According to r2SCAN on r2SCAN+rVV10 geometries, an O atom (in C9H21O3Ti; bonded to C and Ti, and to Al of the surface; one of 2 alike) of the adsorbed product of the step O-H* + Ti(OiPr)4 → O-Ti(OiPr)3* + iPrOH on chlorinated α-Al2O3(0001) slab with a terminal Cl density of 5.1 nm⁻² and a bridging OH density of 5.1 nm⁻² (coverage 0.73 per nm²) (remark: the product may have lower forms) has a Bader charge of O (ground state) of -1.26 e, a Bader charge of O (with the core hole, counting its charge) of -0.77 e, an adsorbate's gain of Bader electrons with the core hole (which overstates the charge transfer) of 0.22 and a range of the initial-state O 1s shifts over the like atoms (highest less lowest) of 0.14 eV.

At the r2SCAN on r2SCAN+rVV10 geometries level, an O atom (bonded to P, and to Zr of the surface) of intact adsorbed BuPO3H2 on hydroxylated (-111) face of monoclinic-phase ZrO2 bearing 4.5 bridging OH groups per square nanometer (coverage 0.75 per nm²) (remark: at best metastable, as a reacted form is lower) shows a Bader charge of O (ground state) of -1.50 e, a Bader charge of O (with the core hole, counting its charge) of -0.86 e and an adsorbate's gain of Bader electrons with the core hole (which overstates the charge transfer) of 0.16.

According to r2SCAN, the Zn-Ti pair (ZnIn–TiIn) in c-In2O3 (charge 0, on the In site with 6 O at 2.18 Å and the In site with 6 O at 2.13 to 2.23 Å, atom: O with 1 Ti at 1.86 Å and 2 In at 2.15 to 2.26 Å, 1.9 Å from the defect) has a Bader charge of O (ground state) of -1.22 e and a change in the Bader charge of O (from the perfect crystal) of 0.07 e.

At the r2SCAN on r2SCAN+rVV10 geometries level, a surface O atom (bonded to H and 2 La, and to Ti of the adsorbate; level with the adsorbate-free surface's top heavy atom; one of 2 alike) beside the adsorbed product of the step O-H* + TiCl4 → O-TiCl3* + HCl on hydroxylated hexagonal La2O3(0001), with 10.0 OH per nm² (coverage 0.83 per nm²) (remark: one of several forms of this termination; the surface is metastable, as it has a lower form; the product may have lower forms; a little less sure, as it converged slowly) shows a Bader charge of O (with the core hole, counting its charge) of -0.83 e.

According to r2SCAN on r2SCAN+rVV10 geometries, a surface O atom (bonded to Hf, and to W of the adsorbate; accepting an H bond from O; level with the adsorbate-free surface's top heavy atom) beside the adsorbed product of the step O-W(NtBu)2(NMe2)* + H2O → O-W(NtBu)2(OH)* + HNMe2 (earlier: W(NtBu)2(NMe2)2 binds at O-H and loses NMe2 as HNMe2) on hydroxylated monoclinic HfO2(-111), with 2.3 terminal OH and 2.3 bridging OH per nm² (coverage 0.76 per nm²) (remark: the product may have lower forms) has a Bader charge of O (ground state) of -1.16 e and a Bader charge of O (with the core hole, counting its charge) of -0.72 e.

According to r2SCAN, the vacancy-La pair (VO–LaSr) in tetragonal SrTiO3 (space group I4/mcm) (charge +3, on the O site with 2 Ti at 1.96 Å and 4 Sr at 2.67 to 2.85 Å) has a Bader charge of O (mean over 5 atoms 3.6 Å from the defect's centre) of -1.30 e, a Bader charge of O (one atom 4.0 Å from the defect's centre) of -1.30 e, a Bader charge of O (mean over 2 atoms 4.1 Å from the defect's centre) of -1.25 e, a Bader charge of O (one atom 4.8 Å from the defect's centre) of -1.28 e, a Bader charge of Sr (one atom 5.0 Å from the defect's centre) of 1.64 e and a Bader charge of O (one atom 6.3 Å from the defect's centre) of -1.28 e.

According to r2SCAN, the vacancy-Ta pair (VO–TaHf) in HfZrO4 (space group Pc) (polar orthorhombic phase, Hf and Zr in alternate (001) planes, charge +3, on the O site with 2 Hf at 2.13 to 2.25 Å and 2 Zr at 2.13 to 2.26 Å) has a Bader charge of O (one atom 5.0 Å from the defect's centre) of -1.29 e.

At the r2SCAN level, the vacancy-B pair (VO–BMg) in B1 MgO (charge +3, atom: O with 1 B at 1.41 Å and 4 Mg at 2.18 to 2.26 Å, 1.4 Å from the defect) shows a Bader charge of O (ground state) of -1.67 e and a change in the Bader charge of O (from the perfect crystal) of 0.00 e.

According to r2SCAN, a single O atom inserted into amorphous W64B20N16 (in one cell, at the most stable site, with nearby atoms W 2.17, W 2.19, W 2.19, W 2.21, N 2.46 Å away) (remark: a learned potential made the glass) has a Bader charge of O of -1.20 e, a rough partial volume of O of 4.6 Å³ and a largest displacement of a host atom (one of W) of 1.08 Å.

According to r2SCAN, the vacancy-N pair (VO–NO) in rhombohedral LaAlO3 (space group R-3c) (charge +1, atom: O with 2 Al at 1.77 to 1.89 Å and 4 La at 2.55 to 2.90 Å, 3.8 Å from the defect) has a Bader charge of O (ground state) of -1.58 e and a change in the Bader charge of O (from the perfect crystal) of -0.03 e.

According to r2SCAN on r2SCAN+rVV10 geometries, a surface O atom (bonded to Si, and to Al of the adsorbate; accepting an H bond from O; 0.3 Å below the adsorbate-free surface's top heavy atom) beside the adsorbed product of the step O-H* + AlMe3 → O-AlMe2* + CH4 on α-quartz-type SiO2(10-10) with a vicinal silanol density of 7.6 per nm² (coverage 0.76 per nm²) (remark: the product may have lower forms) has a Bader charge of O (ground state) of -1.62 e and a Bader charge of O (with the core hole, counting its charge) of -0.91 e.

At the r2SCAN level, the vacancy-F pair (VHf–FO) in zircon-type HfSiO4 (charge -1) shows a Bader charge of O (mean over 2 atoms 2.4 Å from the defect's centre) of -1.44 e, a Bader charge of O (mean over 2 atoms 2.5 Å from the defect's centre, the lower in value of 2 sorts there) of -1.45 e, a Bader charge of O (one atom 2.5 Å from the defect's centre, the higher in value of 2 sorts there) of -0.79 e, a Bader charge of Si (one atom 2.6 Å from the defect's centre) of 3.20 e, a Bader charge of Si (one atom 2.9 Å from the defect's centre) of 3.19 e and a Bader charge of Hf (one atom 2.9 Å from the defect's centre) of 2.73 e.